{"compound": "ScN (scandium nitride)", "space_group": "Fm-3m, #225", "system": "tensile loading in the [100] direction, uniaxial stress state", "method": "DFT-r2SCAN", "minimum acoustic wave modulus ρv_min² (2.5% strain in tension) [GPa]": 131.9}